C15H9BrCl2O (P-1) by r²SCAN+rVV10 => pressure derivative of the band gap -133 meV/GPa, calculated hydrostatic deformation potential of the gap (dE_g/dlnV) 1.69 eV, calculated direct band gap deformation potential ∂E_g,dir/∂ln V 1.66 eV, B 12.7 GPa
F5IK2 (P-1) by r2SCAN meta-GGA => E_form -2.23 eV per atom